First-principles data

At the r2SCAN+rVV10 shifted to the HSE06 gap level, Ba4OI6 (P6_3mc) shows a lowest photon energy with direct absorption coefficient α_dir ≥ 1 μm⁻¹ of 5.09 eV, a calculated excess of the optical onset over the energy gap of 0.10 eV, a lowest photon energy with direct absorption coefficient α_dir ≥ 10 μm⁻¹ of 5.42 eV, a direct absorption coefficient at 589 nm of 0.00 per μm and an ideal PCE at 0.5 μm absorber thickness (direct transitions only) of 0.0 %.

At the DFT-r2SCAN level, Ba3CuRu2O9 (C2/m) shows an elastic stiffness constant C44 of 56.8 GPa, an elastic stiffness constant C55 of 68.0 GPa, an elastic stiffness constant C66 of 75.7 GPa, an elastic stiffness constant C15 of 30.2 GPa, an elastic stiffness constant C25 of -3.4 GPa and an elastic stiffness constant C35 of 23.0 GPa.

According to r2SCAN+rVV10 shifted to the HSE06 gap, Ca2SnI6 (P-31m) has a lowest photon energy with direct absorption coefficient α_dir ≥ 1 μm⁻¹ of 3.51 eV, a calculated excess of the optical onset over the energy gap of 0.05 eV, a lowest photon energy with direct absorption coefficient α_dir ≥ 10 μm⁻¹ of 3.68 eV, a direct absorption coefficient at 589 nm of 0.00 per μm and an ideal PCE at 0.5 μm absorber thickness (direct transitions only) of 1.3 %.

According to DFT-r2SCAN, Sc4ZnGaAl2 (R-3m) has an imaginary part of the interband dielectric function at 3 eV of 15 and an imaginary part of the interband dielectric function at 5 eV of 6.5.